- H in place of one Si atom 6.1 Å below the Si-terminated CoSi2(111) surface, H sits at the side of the vacancy, whose formation is included: BEEF-vdW on rescaled rev-vdW-DF2 geometries (remark: the same calculation in rev-vdW-DF2 missed its lab check on pure metals; the thin clean slab is slightly more stable with its upper planes slid) substitution energy (H taken from gaseous ½ H2, Si returned to solid Si) 2.18 eV
- W substituting for one Mo atom at a depth of 3.1 Å in Si-terminated tetragonal MoSi2(112): BEEF-vdW on rescaled rev-vdW-DF2 geometries (remark: the same calculation in rev-vdW-DF2 missed its lab check on pure metals) formation energy of substitutional W on the Mo site (referenced to the elemental solids) 0.48 eV, segregation energy relative to the equivalent site 5.0 Å below the surface (negative if this site is favored) 0.01 eV